Q: What does r²SCAN, harmonic give for orthorhombic Y2Au3Al5 (No. 36) (element: Al)?
A: The root-mean-square displacement of Al along one axis at 298 K by r2SCAN is 0.091 Å.